First-principles data

formula & case & method & remark & effective out-of-plane k value over ±1 MV/cm & P_ind normal to the film (E = 1 MV/cm) [μC/cm²] & out-of-plane energy storage density at 1 MV/cm [J/cm³] \\
\hline
rutile TiO2 & (001) layer, -0.5% equibiaxial strain, P42/mnm monodomain, rutile aristotype axes a ≤ b, constant-strain conditions at 0 K & LDA & the same calculation in r2SCAN+rVV10 missed its lab check; undoped rutile TiO2 comes out much too soft & 248 & 21.87 & 10.06 \\